Computed values

a stack of orthorhombic Hf0.5Zr0.5O2 between W(001) electrodes, interface 1
functional: HSE06
remark: one small model of the interface; this method failed its lab check on electron barriers
hole Schottky barrier height at the metal/oxide interface: 4.48 eV

stack of amorphous HfO2 between TiN(111) electrodes with 5.2 extra O atoms/nm², interface-1
functional: LAK
remark: one small model of the interface; the same calculation in HSE06 failed its lab check on electron barriers
hole Schottky barrier height at the metal/oxide interface: 4.19 eV

stack of monoclinic ZrO2(010) between TiN(001) electrodes with 5.5 more O per nm², interface-1
functional: PBEsol
remark: one small model of the interface; the same calculation in HSE06 failed its lab check on electron barriers
hole Schottky barrier height at the metal/oxide interface: 2.41 eV